DFT results

| compound | case | functional | remark | change in work function on coating [eV] |
|---|---|---|---|---|
| bare Cu(100) | ordered monolayer of the thiol C8H18S (R-SH → RS* + ½ H2, R = octyl), 5.26 molecules per nm², 2 per cell | r²SCAN+rVV10 on rev-vdW-DF2 geometries | this kind of calculation missed its lab check; without the metal adatoms that real thiolates bind; such changes were mostly too negative | -1.80 |